Calculations on those unreacted S-H bonds that were held in place (6 per cell) around the step S-H* + SiMe3(NMe2) → S-SiMe3* + HNMe2 on ZnS(110) (B3 structure) with a partially dissociated H₂S layer (1:1 with surface Zn, one-third present as SH + H) (lateral cell size 1.2 nm²) with finite-field PBEsol (remark: not checked against measurements; the product may have lower forms; each bond is taken as a local mode) yield a summed infrared intensity of their stretches (after the step, field normal to the surface) of 58 km/mol.

With RPBE + harmonic transition-state theory on rescaled r2SCAN geometries and vibrations, we obtain for Pᵢ migration in tantalum disilicide (space group P6₂22) (P kicks out Si and occupies its site en route, parallel to [001], the direction of fastest transport, in 1 bar P2, dilute-solution approximation, ignoring compound precipitation) (remark: not checked against measurements; one saddle of the network is mostly a move of host atoms, with an assumed prefactor) a log10 of the permeability in atoms/(m s) (100 °C) of -37.3, a log10 of the permeability in atoms/(m s) (400 °C) of -13.1 and a log10 of the permeability in atoms/(m s) (800 °C) of -1.8.

Calculations on the reaction Rh(cyclo[CH2CHCHCHCHCH])(EtCp)* → Rh(EtCp)* + cyclo[CH2CHCHCHCHCH]* on Rh(100) with rev-vdW-DF2 (remark: this method missed its lab check; an adsorbate's ring lies on the surface, and has nearly left its metal; the barrier may be far too high, as the path may not begin at the reactant's lowest pose) yield an activation barrier from the adsorbed reactant of 0.83 eV.

With HSE06-D3(BJ)//r2SCAN+rVV10, we obtain for the reaction AsH* → As* + H* (decomposition of an adsorbed fragment; the group's H moves to a surface Ge atom that is two bonds from its site) bridging the two atoms of one dimer (Ge and Ge) on otherwise clean Si(001)-2×1, with its top layer of Ge (2.36 nm² cell) (remark: not checked against measurements; the path was followed in a higher electronic state) a reaction energy of 0.36 eV.

Calculations on the C_O–Si_Zr complex in monoclinic zirconia (lowest-energy structure taken separately for each charge) with DD-r2SCAN (remark: not checked against measurements) yield a relaxation volume (charge +2, Fermi level at the valence band top) of -3.2 Å³, a relaxation volume (charge +2, Fermi level at the conduction band bottom) of -2.6 Å³, a slope of the formation energy with tensile biaxial strain in the (001) plane (charge +2, Fermi level at the valence band top) of -27 meV/% and a slope of the formation energy with tensile strain under uniaxial stress along [100] (charge +2, Fermi level at the valence band top) of -38 meV/%.

Calculations on an added N atom (bonded to 2 Ta at 1.87 to 2.00 Å and 1 Hf at 2.12 Å; 1.6 Å into the amorphous HfO2 from the electrode's outer plane) at interstitial N (1.6 Å into the amorphous HfO2 from the electrode's outer plane) in a stack of amorphous HfO₂ sandwiched between TaN(001) electrodes with 4.8 additional O atoms/nm² with LAK ΔSCF on r2SCAN geometries (remark: atoms' shifts narrowly missed their lab check; one small model of the interface; the stack has a lower, rebuilt form; includes a wider rearrangement of the stack) yield a core-level N 1s binding energy (from the Fermi level, calibrated to one measured line) of 395.97 eV and a core-level N 1s binding-energy shift (relative to the mean line inside the electrode without the defect) of -2.00 eV.

Calculations on e + Cr(CO)₄(PF₃) → PF₃ + Cr(CO)₄+ + 2e (dissociative ionization, gas phase) with B2GP-PLYP-D3(BJ)//ωB97X-D3(BJ) (remark: not checked against measurements; a ground state's spin is unsure) yield a thermochemical threshold energy at 0 K of 9.66 eV.

With HSE06, we obtain for the Hf_Si–Hf_Si complex in beta-silicon nitride (charge -1, spin 1/2, about C1 symmetry, nucleus: Si with 4 N at 1.68 to 1.74 Å, 3.24 Å from the atom with the most spin) (remark: the isotropic part lacks core polarization) a principal ²⁹Si hyperfine value (smallest in size) of -5.82 MHz, a principal ²⁹Si hyperfine value (middle in size) of -5.87 MHz and a principal ²⁹Si hyperfine value (largest in size) of -7.49 MHz.

With HSE06, we obtain for the Mg_Ga–Sn_Ga complex in β-gallium oxide (space group C2/m) (charge state +1, total spin 1/2, Ga sites with CN = 6 (avg. Ga–O 2.00 Å) and CN = 6 (avg. 2.00 Å), point group ≈ C1) a net spin on all the Ga atoms of -0.01 electrons, a net spin on all the Mg atoms of 0.00 electrons, a net spin on all the O atoms of 1.02 electrons and a net spin on all the Sn atoms of 0.00 electrons.

With TASK on r2SCAN+rVV10 geometries, we obtain for 2H-MoTe2 (P63/mmc) with F on 1% of the Te sites (2.6×10²⁰ cm⁻³) (bulk layered crystal, periodic array of neutral dopants, at the undoped r2SCAN+rVV10 lattice, site symmetry m, no spin-orbit coupling) (remark: not checked against measurements; another form is close in energy, and other methods may prefer it) a shift of the valence band edge on doping (aligned at the host's cores) of 0.001 eV, a spectral weight kept by the valence band edge of 98 %, a share of the valence band edge on F of 0.1 %, a spin splitting of the valence band edge (minority minus majority) of 0.011 eV, a shift of the conduction band edge on doping (aligned at the host's cores) of 0.003 eV and a spectral weight kept by the conduction band edge of 93 %.

With harmonic transition-state theory on r2SCAN+rVV10//rev-vdW-DF2, we obtain for decomposition of SiH₂Cl₂* to SiH₂Cl* + Cl* on Ni/Si-terminated NiSi(111) preloaded with 1.9 (EtCp)/nm² (simulation cell of 1.54 nm² in the surface plane) (remark: the same calculation in rev-vdW-DF2 missed its lab check on clean surfaces' barriers; only an estimate, as no saddle converged) a log10 of the backward rate constant in s⁻¹ (300 °C, per site at unit coverages) of -1.2.

With TASK on r2SCAN geometries, we obtain for rhombohedral InGaZnO₄ (R3m) with Sb substituting for 11.1% of the Zn (1.4×10²¹ dopants per cm³) (crystal with separate Ga and Zn layers, neutral dopants in a periodic supercell, undoped r2SCAN lattice parameters, Cs site symmetry, without SOC) (remark: not checked against measurements; another form is close in energy, and other methods may prefer it; one dopant per cell can't show mixed charge states) a number of free electrons per dopant of 1.

With r2SCAN, we obtain for an In atom (bonded to 5 O and 1 H; to 6 O without the defect; 2.02 Å from the defect) at an O vacancy holding two H (charge +2; as one H on metal and a hydroxyl; the missing O was bonded to 2 In and 2 Zn; nearest metals Zn at 1.9 Å, In at 2.2 Å, In at 2.5 Å, Zn at 2.6 Å and Ga at 3.3 Å) in amorphous In-Ga-Zn-O (In:Ga:Zn = 1:1:2) (remark: such values missed their lab check, which had only other elements; a learned potential made the glass) a quadrupole coupling C_Q of ¹¹⁵In of 225 MHz and a field-gradient asymmetry η of 0.82.

Calculations on the Pb_Al defect in ordered AlSb₀.₁₂₅As₀.₈₇₅ (space group F4̄3m) (ordered alloy, 16e site, 4 As neighbours at a mean 2.48 Å) with r2SCAN yield a distance from the Pb atom to its nearest neighbour, As (charge -1) of 2.82 Å and a displacement of the Pb atom from the lattice site (charge -1) of 0.41 Å.

Calculations on zinc interstitial close to the amorphous HfO₂/amorphous InGaZn₄O₇ interface (5.9 Å into the amorphous HfO2 from interface 1, bonded to 5 O at charge +2) with HSE06 (remark: one site in one model; shallow levels aren't counted; includes a wider rearrangement of the stack) yield a stable charge across the gap of amorphous InGaZn4O7 of 2 e.

Calculations on oxygen interstitial close to the amorphous HfO₂/amorphous Al₂O₃ interface (3.2 Å inside amorphous HfO₂ from interface 2, 1×Al + 1×Hf + 1×O bonding in charge state +2, 1×Al + 2×Hf in charge state -2) with HISS (remark: one site in one model; the glass itself may hold the carrier; includes a wider rearrangement of the stack; not converged with the cell's size; its depth differs with its charge; the same calculation in HSE06 missed its lab check) yield a transition level above valence band of amorphous HfO2 (+2/+1) of 0.97 eV.